First-principles data

Compound	Symmetry	Case	Functional	Result
orthorhombic Au7Rb3 (110)	Cmmm	RbAu termination above Rb and, on the other side, Rb termination above 2 Au	r2SCAN	mean surface energy 0.41 J/m²; mean tensile surface stress averaged over directions 0.5 N/m
tetragonal GaZn2PN4 (110)	I-4	half a layer of ZnGa termination above N, from the bulk band edges	r2SCAN	ionization potential 6.08 eV
bytízite (Cu3SbSe3)	-	Se_i, in the growth that favours it most	r²SCAN with HSE06 band edges	formation energy with Fermi level in mid gap 1.76 eV
zinc blende cadmium(II) telluride	-	cadmium-vacancy-assisted migration of cadmium-site scandium, -1 charge state	HSE06	migration barrier (in all three dimensions) 1.06 eV; top of the highest hop in which the guest moves 0.82 eV